First-principles data

crystal & symmetry & functional & remark & result \\
\hline
Ga$_{5}$AgSc$_{3}$ & P$\bar{6}$2m, No. 189 & DFT-LDA & - & volume 16.9 Å³/atom \\
BeNaSb & P$\bar{6}$m2, No. 187 & PET-OMAD-S (machine-learned potential) & without LO-TO splitting & top optical phonon 529 cm-1 \\